Computed values

- Ag24Sb7CS32 [Cm]: r2SCANh total magnetic moment per atom 0.00 μ_B/atom
- Ge4S9 [Pca21]: r2SCAN+rVV10 total magnetic moment per atom 0.00 μ_B/atom
- HfZr<sub>5</sub>C<sub>5</sub> [C2/m]: DFT-r2SCAN total magnetic moment per atom 0.00 μ_B/atom
- PrIrCl [R-3m]: r2SCAN+D4 (remark: 4f moments left out) total magnetic moment per atom 0.00 μ_B/atom
- Mg<sub>2</sub>HgZnSe<sub>4</sub> [I-42m]: r2SCAN+rVV10 total magnetic moment per atom 0.00 μ_B/atom
- Pd3AgBe2 [P4/mmm]: DFT-r2SCAN total magnetic moment per atom 0.00 μ_B/atom
- V<sub>3</sub>Si<sub>2</sub>O<sub>8</sub> [Cmce]: DFT-HSE06 total magnetic moment per atom 0.00 μ_B/atom
- Sr6Cd5 [Immm]: DFT-r2SCAN total magnetic moment per atom 0.04 μ_B/atom
- InAl4Sb5 [I-4]: DFT-r2SCAN total magnetic moment per atom 0.00 μ_B/atom
- Ba<sub>3</sub>Cr<sub>4</sub>Sb(PO<sub>4</sub>)<sub>8</sub> [P1]: r2SCAN+U (remark: the magnetic order is undecided) total magnetic moment per atom 0.19 μ_B/atom
- YScSe<sub>3</sub> [Cmcm]: DFT-r2SCAN total magnetic moment per atom 0.00 μ_B/atom
- Pt3ZrC32S16F48 [P-1]: r2SCAN+D4 total magnetic moment per atom 0.00 μ_B/atom
- AgAuSe<sub>4</sub> [P2<sub>1</sub>/m]: DFT-r2SCAN total magnetic moment per atom 0.00 μ_B/atom
- BaTe<sub>3</sub> [P-42<sub>1</sub>m]: r2SCAN+rVV10 total magnetic moment per atom 0.00 μ_B/atom
- Sc<sub>2</sub>Ti<sub>2</sub>O<sub>7</sub> [Fd-3m]: r2SCAN+U total magnetic moment per atom 0.00 μ_B/atom
- Te [P3<sub>1</sub>21]: DFT-r2SCAN total magnetic moment per atom 0.00 μ_B/atom
- Ag8Cd16PtAl7O32 [Cm]: DFT-r2SCAN (remark: the magnetic order is undecided) total magnetic moment per atom 0.02 μ_B/atom
- Y<sub>3</sub>Pd<sub>2</sub>In<sub>3</sub> [P-62m]: DFT-r2SCAN total magnetic moment per atom 0.00 μ_B/atom
- Zr<sub>31</sub>TcN<sub>32</sub> [Pm-3m]: DFT-PBEsol total magnetic moment per atom 0.00 μ_B/atom
- CdAl<sub>4</sub>As<sub>4</sub>Se [R3m]: HSE06+D3 total magnetic moment per atom 0.00 μ_B/atom
- Cs4LaSc3P8S28 [C2]: HSEsol total magnetic moment per atom 0.00 μ_B/atom
- MnRhGe [Pnma]: DFT-r2SCAN total magnetic moment per atom 1.31 μ_B/atom
- GaVO4 [P2/c]: DFT-HSE06 total magnetic moment per atom 0.00 μ_B/atom
- Cs2Pt3Se4 [Fmmm]: r2SCAN+rVV10 total magnetic moment per atom 0.00 μ_B/atom
- AgBiI4 [Imma]: DFT-r2SCAN total magnetic moment per atom 0.00 μ_B/atom
- ZnNiTe<sub>3</sub>O<sub>8</sub> [C2]: r2SCAN+rVV10 total magnetic moment per atom 0.00 μ_B/atom
- Li<sub>8</sub>TaNb<sub>7</sub>O<sub>24</sub> [R3]: PBE0 total magnetic moment per atom 0.00 μ_B/atom
- Mn<sub>4</sub>FeSn<sub>3</sub> [P-31m]: DFT-r2SCAN total magnetic moment per atom 2.08 μ_B/atom
- Sc<sub>4</sub>TiN<sub>5</sub> [R-3m]: r2SCAN+rVV10 total magnetic moment per atom 0.00 μ_B/atom
- TiZn<sub>4</sub> [R-3m]: r2SCAN+rVV10 total magnetic moment per atom 0.00 μ_B/atom
- MnIn31Sn16Se16 [P2]: r2SCAN+rVV10 (remark: the magnetic order is undecided) total magnetic moment per atom 0.00 μ_B/atom
- Ti4CO [Imma]: DFT-r2SCAN (remark: the magnetic order is undecided) total magnetic moment per atom 0.13 μ_B/atom